Calculated properties

HgGeF6 [R-3]; PBE0; elastic constant C$_{33}$ 45.40 GPa; elastic constant C$_{44}$ 20.73 GPa; Hill-averaged Poisson ratio 0.203; longitudinal wave speed c$_L$ in a polycrystal 2.463 km s⁻¹; transverse acoustic velocity v$_T$ in polycrystalline form 1.504 km s⁻¹; Debye temperature from elastic constants 202.2 K
rhombohedral Be$_2$Zn$_2$Se$_3$Te [R3m, no. 160]; PBEsol+D3(BJ)+U; calculated band gap E$_g$ 0.93 eV
cubic Te [Pm-3m, no. 221], pressure: 1.5 GPa; AM05; DOS near E$_F$ (about ±0.2 eV) 0.540 states/eV per atom; average electron speed at the Fermi level 16.19 10⁵ m/s; intraband plasma frequency ω$_p$ (isotropic average) 11.10 eV; orientationally averaged ρλ figure of merit 6.475 10⁻¹⁶ Ω m²
tetragonal SrLaPd$_2$ [P4/mmm, no. 123]; PBEsol (remark: doubtful); average electron speed at the Fermi level 4.991 10⁵ m/s